Simulation summary

| formula | space group | case | functional | remark | result |
|---|---|---|---|---|---|
| monoclinic TiNiAl<sub>6</sub> | C2, #5 | - | vdW-DF3-opt2 | - | average DOS within approximately ±0.4 eV of the Fermi level 0.413 states/eV per atom |
| tetragonal molybdenum (Mo) | I4/mmm, #139 | - | HSEsol | - | average DOS within approximately ±0.4 eV of the Fermi level 0.615 states/eV per atom |
| orthorhombic FeBi<sub>2</sub>O<sub>6</sub> | Pnnm, #58 | at 20 GPa | r2SCAN | - | average DOS within approximately ±0.4 eV of the Fermi level 0.255 states/eV per atom; spin polarization ratio near the Fermi energy 1.96 %; max. atomic spin moment m<sub>s</sub> 1.028 μ_B |
| Ti3Co2Si3 | Cmcm | +2.4% uniaxial strain along [010] | WC | - | average DOS within approximately ±0.4 eV of the Fermi level 0.796 states/eV per atom |
| tetragonal NbW<sub>2</sub>Al | I4/mmm, #139 | - | r2SCAN | - | average DOS within approximately ±0.4 eV of the Fermi level 0.854 states/eV per atom |
| trigonal V<sub>3</sub>TaS<sub>2</sub>Se<sub>4</sub>Te<sub>2</sub> | P3m1, #156 | - | r²SCAN+D3(BJ) | - | average DOS within approximately ±0.4 eV of the Fermi level 0.369 states/eV per atom; spin polarization ratio near the Fermi energy 4.67 %; max. atomic spin moment m<sub>s</sub> 1.230 μ_B |
| tetragonal Ta<sub>4</sub>FeP | P4/mcc, #124 | under biaxial strain of +2.4% in the (001) plane, other dimensions fixed | vdW-DF-cx | - | average DOS within approximately ±0.4 eV of the Fermi level 0.863 states/eV per atom |
| monoclinic RuPt<sub>4</sub>Ni<sub>3</sub>Si<sub>4</sub> | Pm, #6 | - | r2SCAN | - | average DOS within approximately ±0.4 eV of the Fermi level 0.310 states/eV per atom |
| cubic PdAu | Fd-3m, #227 | - | r2SCAN | doubtful: the k-mesh, or the interpolation on it, may be too coarse | average DOS within approximately ±0.4 eV of the Fermi level 0.749 states/eV per atom |
| trigonal BaTiRuO<sub>6</sub> | P-31m, #162 | - | r2SCAN | - | average DOS within approximately ±0.4 eV of the Fermi level 0.775 states/eV per atom; relative energy vs. P312 ordering 94.68 meV/atom |
| orthorhombic MgCu<sub>2</sub>ZnO<sub>4</sub> | Pmm2, #25 | Pmm2 site ordering, fraction of unlike pairs = 100% | PBEsol | - | average DOS within approximately ±0.4 eV of the Fermi level 0.317 states/eV per atom |
| TaSn2Pt2Se10 | P-3m1 | -0.8% uniaxial strain along [1-100] | r²SCAN+D3(BJ) | - | average DOS within approximately ±0.4 eV of the Fermi level 0.191 states/eV per atom; total energy per atom referenced to zero strain 0.522 meV/atom; tension-positive uniaxial stress -0.926 GPa |
| trigonal ZrW<sub>3</sub>S<sub>5</sub>Te<sub>3</sub> | P3m1, #156 | - | HSE06+D3(BJ) | - | average DOS within approximately ±0.4 eV of the Fermi level 0.228 states/eV per atom |
| Ti2MoWAg6Al6 | Fmmm | - | WC | - | average DOS within approximately ±0.4 eV of the Fermi level 0.702 states/eV per atom |
| VNbO4 | C2/c | - | PBEsol | - | average DOS within approximately ±0.4 eV of the Fermi level 0.480 states/eV per atom; spin polarization ratio near the Fermi energy 67.09 %; max. atomic spin moment m<sub>s</sub> 1.547 μ_B; total-energy difference E − E_P-421m 70.83 meV/atom |
| tetragonal Sb<sub>2</sub>CrO<sub>2</sub>S<sub>3</sub> | I4/mmm, #139 | spin-paired calculation | HSE06 | - | average DOS within approximately ±0.4 eV of the Fermi level 0.286 states/eV per atom |